Calculated properties

Q: What does PET-OMAD-S (machine-learned potential) give for In4Te3 (tetraindium tritelluride) (R-3m, No. 166) (remark: without LO-TO splitting)?
A: The ω_max(Γ) is 125 cm⁻¹.

Q: What does DFT (PBEsol) give for In4AlAsP4 (R3m) (remark: without LO-TO splitting)?
A: The ω_max(Γ) is 428 cm⁻¹.

Q: What does DFT (PBEsol) give for CsLiNiF6 (P312) (remark: without LO-TO splitting)?
A: The ω_max(Γ) is 640 cm⁻¹.

Task: estimate the r2SCAN meta-GGA result for CdSc4P4S (R3m, No. 160) (remark: without LO-TO splitting).
Answer: ω_max(Γ) 398 cm⁻¹

Task: estimate the DFT (PBEsol) result for CaCrF6 (R-3, No. 148) (remark: without LO-TO splitting).
Answer: ω_max(Γ) 637 cm⁻¹

Q: What does DFT-LDA give for Cs2TeI4 (I4/mmm, No. 139) (remark: without LO-TO splitting)?
A: The ω_max(Γ) is 138 cm⁻¹.

Task: estimate the vdW-DF2 result for TiMoSi2C4 (P3m1) (remark: without LO-TO splitting).
Answer: ω_max(Γ) 700 cm⁻¹

Q: What does DFT (PBEsol) give for InGa3PBi3 (P3m1) (remark: without LO-TO splitting)?
A: The ω_max(Γ) is 295 cm⁻¹.

Task: estimate the r2SCAN meta-GGA result for Cr3N (P6322) (-4.5% biaxial strain in the (0001) plane, other dimensions held) (remark: without LO-TO splitting).
Answer: ω_max(Γ) 793 cm⁻¹

Task: estimate the DFT (PBEsol) result for InAlPSb (R3m, No. 160) (-1.2% (0001) biaxial strain) (remark: without LO-TO splitting).
Answer: ω_max(Γ) 351 cm⁻¹

Q: What does DFT (PBEsol) give for Sc2VZn (P4/mmm) (remark: not the ground state; doubtful; without LO-TO splitting)?
A: The ω_max(Γ) is 253 cm⁻¹.

Q: What does DFT (PBEsol) give for Al5As4Sb (I-4, No. 82) (remark: without LO-TO splitting)?
A: The ω_max(Γ) is 347 cm⁻¹.